## La3Al11 [C2/m], Y substituting for La (site 2 of 2), 1 in 6
r2SCAN results
density of states within about 0.4 eV of the Fermi level: 0.325 states/eV per atom

## FeSi-type GeRh(001) slab, 9.7 Å thick film
MACE-MPA-0 (machine-learned potential) results
surface energy: 1.17 J/m2

## Sn3PbSe2Te2 [I4/mmm]
LDA results
remark: doubtful
shear modulus (Hill average): 30.26 GPa
Young's modulus (Hill average): 76.12 GPa
Poisson's ratio (Hill average): 0.258
longitudinal speed of sound in a polycrystal: 3.602 km/s
transverse speed of sound in a polycrystal: 2.057 km/s
elastic Debye temperature: 223.2 K

## HfPtS2Se2 [Pm], sheet, 1-layer-thick film
r2SCAN+D3(BJ) results
mean electron effective mass: 0.40 m_e

## MgCdTe2 [R3m], (11-20) surface, 9.3 Å film
LDA results
ionization energy: 5.80 eV

## Al3GaSb4 (aluminum gallium antimonide) [P-43m]
PBEsol results
bulk modulus: 53 GPa

## LaIrIn5 [P4/mmm], Pt substituting for Ir, 1 in 4
PBE results
density of states within about 0.4 eV of the Fermi level: 0.358 states/eV per atom

## CaCu5 intermetallic [P6/mmm]
revPBE results
computed band gap: 0.00 eV

## HgZnTe2 (mercury zinc telluride) [P3m1]
PBE results
lattice constant a: 4.525 Å
lattice constant c: 7.471 Å

## PtAuMg6 intermetallic [P-6m2]
EAM (force field) results
shear modulus (Hill average): 22.52 GPa
Young's modulus (Hill average): 59.90 GPa
highest zone-centre vibration of the computed cell: 322.9 cm⁻¹

## Mo6GaAl [Pm-3], neutral Al-on-Ga antisite, 32-atom cell
PBEsol results
mean outward shift of the defect site's first shell of neighbours: 0.000 Å
largest shift of a host atom: 0.004 Å

## WMoTe4 [Pmma]
PET-OMat-S (machine-learned potential) results
remark: doubtful: it includes the strain energy of another functional's geometry
formation energy: -0.17 eV/atom

## MoTe2 (molybdenum telluride), sheet
PBE results
density of states within about 0.4 eV of the Fermi level: 0.293 states/eV per atom

## SiO2, (110) film, about 12 Å thick, with S for the outermost O
PBEsol results
electron affinity: 3.78 eV

## InAl3N4 (indium aluminum nitride) [P3m1], neutral Al vacancy (V_Al) (site 1 of 3), 32 atoms/cell
HSE06 results
computed gap between filled and empty levels: 0.105 eV
largest spin moment on one atom: 0.519 μB

## CoAg intermetallic [P-6m2], (11-20) facet, 4.0 Å thick film
PBEsol results
mean distance to the nearest neighbour: 2.432 Å
distance between the film's outermost nuclei: 2.879 Å
shortest distance between two atoms: 2.080 Å